First-principles data

formula  space group  system  method  remark  result
Ti2Ru4PtAl3  R3m  (11-20) surface, 6.4 Å film  hybrid DFT (HSE06)  -  density of electronic states g(E) within roughly 0.2 eV on either side of the Fermi level 0.338 states/eV per atom
intermetallic Ta2W4Mo  Cm, #8  (010) face, 11.2 Å slab  hybrid DFT (HSE06)  -  work function Φ 4.8 eV
Cl4 K1 O1 Ru1  C2/m, #12  -  PBEsol+DMFT  -  largest screened d-shell local moment in the paramagnetic phase 1.080 Bohr magnetons; highest instantaneous on-site magnetic moment of the d electrons 1.909 Bohr magnetons
YSi2  -  (10-11) film, about 8 Å thick, with Ge for the outermost Si  hybrid DFT (HSE06)  doubtful  density of electronic states g(E) within roughly 0.2 eV on either side of the Fermi level 0.276 states/eV per atom
Cl4 Mo1 O1 Tl1  C2, #5  2D slab, 1-layer slab  hybrid DFT (HSE06)  -  ionisation energy 7.3 eV
CsK4H5  C2/m  (100) surface, 11.7 Å film  DFT (r2SCAN)  -  theoretical Eg 3.0 eV
Cd4 Hg2 Se1 Te5  P3m1, #156  neutral Te antisite on the Hg site (next to 1 Se and 3 Te), periodic cell with 36 atoms  r2SCANh  -  theoretical widest gap in the density of states around EF 0.811 eV; theoretical gap between the highest occupied and lowest unoccupied levels 0.811 eV
intermetallic Fe3PtNi2  Pmma, #51  (100) face, 7.3 Å slab  DFT (PBEsol)  -  surface formation energy 2.7 J/m²
Ac1 O1 Sb1 Se2  P4/nmm, #129  2D slab, 1-layer slab  r2SCAN+rVV10  -  ionisation energy 5.2 eV
Cd1 Pb2 S1 Te2  P-3m1, #164  -  MS1  -  theoretical Eg 0.3 eV
C1 Fe2 Sc2 Sn2  C2/m, #12  (010) face, 6.7 Å slab  DFT (r2SCAN)  -  surface formation energy 1.5 J/m²
intermetallic BaMgAg  Pnma, #62  substitutional Pb impurity at the Mg site, 1/8 substitution  DFT (r2SCAN)  -  substitution energy E_sub -1.0 eV
Cr2Ti4TaNbN8  C2/m  -  SevenNet-0 (machine-learned potential)  -  K0 243 GPa
Cd1 F1 O2 Sb1  P2_1/m, #11  2D slab, 1-layer slab  HSE06+D3  -  mean distance to the closest neighbouring atom 2.075 Å; thickness between the outermost atoms 4.635 Å; cell length a 4.112 Å; unit cell dimension b 7.330 Å
intermetallic Ni2Cu7  P-31m, #162  (10-10) face, 7.5 Å slab  DFT (r2SCAN)  -  surface formation energy 2.1 J/m²
intermetallic Sc2Pd2Pb  P4/mbm, #127  -  SCAN+rVV10  doubtful: it includes the strain energy of another functional's geometry  formation energy from the elements -0.9 eV per atom
magnesium nickel oxide (Mg3Ni5O8)  R-3m, #166  substitutional Pd impurity at the Ni site (site 1 of 3), 1/10 substitution  r2SCAN+rVV10  not the ground state  total magnetization of the cell 16 Bohr magnetons; highest spin moment of any atom 1.680 Bohr magnetons
MgGaAs  C2  (001) surface, 15.0 Å film  r2SCAN+D3(BJ)-ATM+SOC  -  density of electronic states g(E) within roughly 0.2 eV on either side of the Fermi level 0.049 states/eV per atom
intermetallic TaW6Al  P4/mmm, #123  neutral Ta vacancy, periodic cell with 32 atoms  DFT (r2SCAN)  -  density of electronic states g(E) within roughly 0.4 eV on either side of the Fermi level 0.695 states/eV per atom
indium gallium aluminum nitride (InGa3Al2N6)  P2, #3  neutral In antisite on the Ga site (site 1 of 2), 24-atom supercell, referenced to the pure elements  DFT (r2SCAN)  -  formation enthalpy 1.6 eV
In7NiSe8  Cm  far pair  r2SCAN+rVV10  -  closest separation of the Ni atom pair 5.377 Å
intermetallic RuCo2Ni  P-6m2, #187  -  DFT (r2SCAN)  -  magnetization M 1.2 μB per atom
niobium nitride (Nb4N3)  Fmmm, #69  -  DFT (r2SCAN)  -  volume per atom 12 Å³ per atom
Br4 Pb6 Se3 Te1  P1, #1  -  PET-MAD-S 1.6 (machine-learned potential)  -  formation energy from the elements -0.9 eV per atom